Task: estimate the r2SCAN+rVV10 result for manganese cluster containing 3 atoms on alpha-cristobalite SiO2(101), single silanol density 4.9 per nm² (lowest-energy 3D or upright configuration).
Answer: shortest Mn-Mn distance within the cluster 2.74 Å, shortest distance to a surface O atom 2.28 Å, net Bader charge on the cluster 0.27 e, net Hirshfeld spin moment on the cluster 14.7 μB and adhesion energy against the free cluster frozen in this shape (positive if bound) 0.87 eV

Task: estimate the r2SCAN+rVV10 result for manganese cluster (n = 5) on a bare monoclinic-phase HfO2(-111) substrate (lowest-energy 3D or upright configuration).
Answer: shortest Mn-Mn distance within the cluster 2.48 Å, shortest distance to a surface O atom 1.92 Å, net Bader charge on the cluster 1.07 e, net Hirshfeld spin moment on the cluster 3.2 μB and adhesion energy against the free cluster frozen in this shape (positive if bound) 5.46 eV

Q: What does r2SCAN+rVV10 give for Mn_5 on TiN(111):NH, with NH in all sites of the next N layer (lowest-energy 3D or upright configuration) (remark: an idealized termination)?
A: The shortest Mn-Mn distance within the cluster is 2.83 Å, the shortest distance to a surface N atom is 2.07 Å, the net Bader charge on the cluster is 3.21 e, the net Hirshfeld spin moment on the cluster is 5.6 μB and the adhesion energy against the free cluster frozen in this shape (positive if bound) is 6.98 eV.

Q: What does r2SCAN+rVV10 give for adsorbed Mn cluster of size n = 6 on W(110) (most stable flat-lying geometry)?
A: The shortest Mn-Mn distance within the cluster is 2.71 Å, the shortest distance to a surface W atom is 2.56 Å, the net Bader charge on the cluster is 1.24 e, the net Hirshfeld spin moment on the cluster is 8.7 μB and the adhesion energy against the free cluster frozen in this shape (positive if bound) is 16.82 eV.